## Ru, thin film exposing the (10-10) face, ≈12 Å thick, Ru → Cu substitution at the outermost Ru sites
PBEsol results
mean nearest-neighbour (NN) spacing: 2.606 Å
out-of-plane distance between the outermost atoms: 9.798 Å
nearest-neighbour distance from a substitution site to the rest of the slab: 2.592 Å

## LiMg₇ (space group P-6m2, no. 187), copper atom occupying a magnesium lattice site (site 3 of 3), +0.5% biaxial strain in the (0001) plane, 1/21 doping
LDA results
DOS near E_F (about ±0.4 eV): 0.373 states/eV per atom

## InGaP2 (space group P3m1), (11-20) surface, 8.0 Å film
PBEsol results
E_vac − E_CBM: 3.81 eV

## Na2LiN3O6 (space group Imm2), (010) surface, 10.3 Å film
PBEsol results
mean nearest-neighbour (NN) spacing: 1.520 Å
separation of the film's two opposite outermost atomic planes: 8.533 Å
separation of the closest pair of atoms: 1.261 Å

## Ba₄Ti₂PtO₁₀ (space group Cmce, no. 64)
SevenNet-l3i5 (machine-learned potential) results
formation energy: -2.61 eV atom⁻¹

## In3GaAs2Sb2 (space group Pm)
PBEsol results
DOS near E_F (about ±0.4 eV): 0.393 states/eV per atom

## AuCuIn₈ (space group C222, no. 21), (010) face, 17.9 Å thin film
PBEsol results
remark: doubtful
DOS near E_F (about ±0.2 eV): 0.385 states/eV per atom

## FeCoMnNi (space group P4mm), (110) surface, 8.2 Å film
PBE results
DOS near E_F (about ±0.2 eV): 0.710 states/eV per atom
spin polarisation near the Fermi level: -38.85 %
largest on-site spin moment: 3.594 Bohr magnetons

## YIn₂GaN₄ (space group Cm, no. 8), (010) face, 5.4 Å thin film
HSE06@PBE results
theoretical minimum vertical band gap: 1.507 eV

## 4H-Ge (space group P63/mmc), (0001) surface, 19.7 Å film, hydrogen-capped
HSEsol results
theoretical minimum vertical band gap: 0.720 eV

## ZrGeO₄ (space group C2/m, no. 12)
PBEsol results
average distance from Zr to its 6 nearest neighbors: 2.097 Å

## ScAl2N3 (space group P63mc), neutral N vacancy (next to 1 Al and 3 Sc), 48-atom cell, from the pure elements
r2SCAN results
formation enthalpy: 4.55 eV

## VMn7N2 (space group P4/mmm)
r2SCAN results
remark: doubtful
magnetic moment per atom: 1.74 Bohr magnetons per atom

## MgLuIn3Ga3 (space group P-4m2), neutral Mg vacancy, 32-atom cell, from the pure elements
PBE+D4 results
remark: doubtful: it includes the strain energy of another functional's geometry
formation enthalpy: 0.26 eV

## VPt2Se6 (space group C2/m), sheet, 2 layers
PBE results
remark: doubtful: the cells may differ in a second way, such as a distortion that only some of them made, so their differences needn't come from the stated change
magnetic moment per atom: 0.11 Bohr magnetons per atom

## rock salt NiO, aluminum atom occupying a nickel lattice site, doped with 6.25% aluminum
PBEsol results
remark: not the ground state
mean dopant–neighbour distance over the 6 closest atoms: 1.921 Å

## ZnV₂O₆ (space group C2, no. 5), neutral zinc antisite on the vanadium site, 36-atom supercell, elemental reference states
r2SCAN results
remark: doubtful: it includes the strain energy of another functional's geometry
formation enthalpy: 9.48 eV

## ε-Lu₂S₃, (0001) face, 12.0 Å thin film
r2SCAN results
mean nearest-neighbour (NN) spacing: 2.615 Å
separation of the film's two opposite outermost atomic planes: 9.258 Å
separation of the closest pair of atoms: 2.552 Å

## HfMoN₂ (space group P-6m2, no. 187)
LDA results
DOS near E_F (about ±0.2 eV): 0.291 states/eV per atom
average Fermi velocity: 2.381 10⁵ m/s

## SnGe₄STe₄ (space group Cm, no. 8), (010) face, 8.4 Å thin film
LDA results
E_vac − E_CBM: 4.29 eV

## SnSiO₄ (space group Pc, no. 7), (010) face, 5.3 Å thin film
PBEsol results
E_vac − E_CBM: 5.58 eV

## AlGaAs₂ (space group Cm, no. 8)
PBEsol results
V/N: 22.8 Å^3/atom

## W2Se3S (space group Cm), sheet, 2 layers
HSE06 results
remark: doubtful
E_vac − E_CBM: 3.91 eV

## chromatite (CaCrO₄), (110) face, 5.2 Å thin film
PBE results
remark: doubtful
E_vac − E_VBM: 7.49 eV

## Na₅Cd₂As₃ (space group I4/mmm, no. 139), barium atom occupying a sodium lattice site (11-fold site), doped with 20% barium
WC results
DOS near E_F (about ±0.4 eV): 0.268 states/eV per atom

## SnGeSe₂ (space group Pmc2₁, no. 26), nanosheet, 2 monolayers
HSEsol results
remark: doubtful
E_vac − E_CBM: 3.97 eV

## Pt₅S₄Se₆ (space group P1, no. 1), neutral platinum vacancy (site 1 of 5), 30-atom supercell, elemental reference states
PBE+D3(BJ) results
formation enthalpy: 3.01 eV

## Li₄Mg₈GaAg₃ (space group Pm-3m, no. 221)
PET-MAD-S 1.6 (machine-learned potential) results
formation energy: -0.21 eV atom⁻¹

## SnSi₅C₆ (space group P3m1, no. 156), neutral silicon vacancy (site 5 of 5), 36-atom supercell
PBE+D3(BJ) results
remark: doubtful: the moment doesn't fit the electron count, so bands are partly filled on this k-mesh
net spin magnetisation per cell: 1.309 Bohr magnetons
largest on-site spin moment: 0.276 Bohr magnetons

## half-Heusler MgNiBi (space group F-43m)
PBE results
DOS near E_F (about ±0.2 eV): 0.494 states/eV per atom
average Fermi velocity: 6.507 10⁵ m/s

## TiCo₂Al (space group P4/mmm, no. 123), (110) face, 4.2 Å thin film
PBE results
WF: 4.46 eV

## polar orthorhombic HfO₂ (space group Pca2₁, no. 29), (100) face, 7.8 Å thin film
PBEsol results
remark: doubtful: the cells may differ in a second way, such as a distortion that only some of them made, so their differences needn't come from the stated change
surface formation energy: 1.54 J m⁻²